crystal  symmetry  system  functional  remark  result
Li4BaBi2  R-3m  (10-10) surface, 5.6 Å film  r²SCAN  doubtful: the cells may differ in a second way, such as a distortion that only some of them made, so their differences needn't come from the stated change  surface energy 0.57 J/m2
(110) ZrCuGa surface  No. 216  12.5-Å-thick slab  HSE  -  computed band gap 0.00 eV